Simulation summary

hexagonal copper(II) selenide, under biaxial strain of -2.4% in the (0001) plane
functional: PBEsol
density of electronic states g(E) within roughly 0.4 eV on either side of the Fermi level: 0.274 states/eV per atom

ordered In₀.₅Ga₀.₅P [P3m1, trigonal], sheared by +1.5% between the [11-20] and [1-100] axes
functional: GFN1-xTB (tight binding)
min. optical phonon freq. at Γ (imag. as negative): 54.05 1/cm

HgZn3S4 [Pm], at 4.5 GPa
functional: PBEsol
remark: doubtful
mean high-frequency relative permittivity: 6.811
zero-frequency electronic refractive index (directional average): 2.610

Ga5InAs6 [P3m1]
functional: rSCAN
conduction-band effective mass: 0.04 m0